{"formula": "gaseous SbMe2", "case": "name: dimethylantimony", "xc": "ωB97M-V without VV10//ωB97X-D3(BJ)", "remark": "not checked against measurements", "isotropic static electronic polarizability [Å³]": 10.8}
{"formula": "gaseous HfH2F", "case": "name: fluorodihydridohafnium", "xc": "ωB97M-V without VV10//ωB97X-D3(BJ)", "remark": "not checked against measurements; a structure keeps a stray imaginary mode", "isotropic static electronic polarizability [Å³]": 7.98}
{"formula": "gaseous Si(NMe2)(OMe)", "case": "name: (dimethylamido)(methoxo)silicon", "xc": "ωB97M-V without VV10//ωB97X-D3(BJ)", "remark": "not checked against measurements", "isotropic static electronic polarizability [Å³]": 12.5}
{"formula": "gaseous As(SiH3)3", "case": "name: tris(silyl)arsine", "xc": "ωB97M-V without VV10//ωB97X-D3(BJ)", "remark": "not checked against measurements", "isotropic static electronic polarizability [Å³]": 17.9}
{"formula": "gaseous ScH(NHMe)2", "case": "name: hydridobis(methylamido)scandium", "xc": "ωB97M-V without VV10//ωB97X-D3(BJ)", "remark": "not checked against measurements", "isotropic static electronic polarizability [Å³]": 12.8}
{"formula": "gaseous Si(NMe2)2(OiPr)", "case": "name: bis(dimethylamido)(isopropoxo)silicon", "xc": "ωB97M-V without VV10//ωB97X-D3(BJ)", "remark": "not checked against measurements", "isotropic static electronic polarizability [Å³]": 21.2}
{"formula": "gaseous CuCl(OH2)", "case": "name: aquachlorocopper", "xc": "ωB97M-V without VV10//ωB97X-D3(BJ)", "remark": "not checked against measurements", "isotropic static electronic polarizability [Å³]": 6.88}
{"formula": "gaseous LuI", "case": "name: lutetium monoiodide", "xc": "ωB97M-V without VV10//ωB97X-D3(BJ)", "remark": "not checked against measurements", "isotropic static electronic polarizability [Å³]": 18.4}
{"formula": "gaseous IrMeF", "case": "name: fluoro(methyl)iridium", "xc": "ωB97M-V without VV10//ωB97X-D3(BJ)", "remark": "not checked against measurements; a ground state's spin is unsure", "isotropic static electronic polarizability [Å³]": 8.14}
{"formula": "gaseous Ga(O)Me", "case": "name: methyloxogallium", "xc": "ωB97M-V without VV10//ωB97X-D3(BJ)", "remark": "not checked against measurements", "isotropic static electronic polarizability [Å³]": 6.63}
{"formula": "gaseous CuCl(C2Me2)", "case": "name: (2-butyne)chlorocopper", "xc": "ωB97M-V without VV10//ωB97X-D3(BJ)", "remark": "not checked against measurements", "isotropic static electronic polarizability [Å³]": 12.7}
{"formula": "gaseous Ir(NH2)", "case": "name: amidoiridium", "xc": "ωB97M-V without VV10//ωB97X-D3(BJ)", "remark": "not checked against measurements", "isotropic static electronic polarizability [Å³]": 8.54}
{"formula": "gaseous ZrMeF", "case": "name: fluoro(methyl)zirconium", "xc": "ωB97M-V without VV10//ωB97X-D3(BJ)", "remark": "not checked against measurements; a ground state's spin is unsure", "isotropic static electronic polarizability [Å³]": 14.0}
{"formula": "gaseous MoOCl(OH)", "case": "name: chloro(hydroxo)oxomolybdenum", "xc": "ωB97M-V without VV10//ωB97X-D3(BJ)", "remark": "not checked against measurements", "isotropic static electronic polarizability [Å³]": 8.91}
{"formula": "gaseous Ru(allyl)I", "case": "name: (allyl)iodoruthenium", "xc": "ωB97M-V without VV10//ωB97X-D3(BJ)", "remark": "not checked against measurements", "isotropic static electronic polarizability [Å³]": 16.8}
{"formula": "gaseous Ru(allyl)(CO)2", "case": "name: (allyl)dicarbonylruthenium", "xc": "ωB97M-V without VV10//ωB97X-D3(BJ)", "remark": "not checked against measurements", "isotropic static electronic polarizability [Å³]": 15.3}
{"formula": "gaseous Ru(C6H6)2", "case": "name: bis(benzene)ruthenium", "xc": "ωB97M-V without VV10//ωB97X-D3(BJ)", "remark": "not checked against measurements", "isotropic static electronic polarizability [Å³]": 23.7}
{"formula": "gaseous Ta(NH2)4", "case": "name: tetraamidotantalum", "xc": "ωB97M-V without VV10//ωB97X-D3(BJ)", "remark": "not checked against measurements", "isotropic static electronic polarizability [Å³]": 12.5}
{"formula": "gaseous Ta(GeH3)Cl4", "case": "name: tetrachloro(germyl)tantalum", "xc": "ωB97M-V without VV10//ωB97X-D3(BJ)", "remark": "not checked against measurements", "isotropic static electronic polarizability [Å³]": 20.3}
{"formula": "gaseous HfCl2(OtBu)", "case": "name: (tert-butoxo)dichlorohafnium", "xc": "ωB97M-V without VV10//ωB97X-D3(BJ)", "remark": "not checked against measurements", "isotropic static electronic polarizability [Å³]": 19.0}
{"formula": "gaseous AlEtCl2", "case": "name: dichloro(ethyl)aluminium", "xc": "ωB97M-V without VV10//ωB97X-D3(BJ)", "remark": "not checked against measurements", "isotropic static electronic polarizability [Å³]": 11.4}
{"formula": "gaseous AlH(OEt)", "case": "name: ethoxohydridoaluminium", "xc": "ωB97M-V without VV10//ωB97X-D3(BJ)", "remark": "not checked against measurements", "isotropic static electronic polarizability [Å³]": 10.3}
{"formula": "gaseous CH2NH2", "case": "name: aminomethyl radical", "xc": "ωB97M-V without VV10//ωB97X-D3(BJ)", "remark": "not checked against measurements", "isotropic static electronic polarizability [Å³]": 4.04}
{"formula": "gaseous AsH2(NEtMe)", "case": "name: (ethylmethylamino)arsine", "xc": "ωB97M-V without VV10//ωB97X-D3(BJ)", "remark": "not checked against measurements", "isotropic static electronic polarizability [Å³]": 11.9}